First-principles data

| Formula | System | Theory | Remark | ¹¹⁵In quadrupolar coupling constant C_Q [MHz] |
|---|---|---|---|---|
| low-density amorphous InGaZnO₄ (5.24 g/cm³) | In atom (bonded to 5 O at 2.11 to 2.18 Å), defect-free, melt-quenched sample 8 | LAK on r2SCAN geometries | such values missed their lab check, which had only other elements; a learned potential made the glass | 248 |